First-principles data

## In2Ga2AsSb3 [Pmm2, #25], (100)-plane biaxial strain: +2%, cell clamped out of plane
SG4 results
energy difference ΔE with respect to the unstrained lattice: 8.128 meV/atom
mean in-plane stress σ∥ (positive = tensile): 2.180 GPa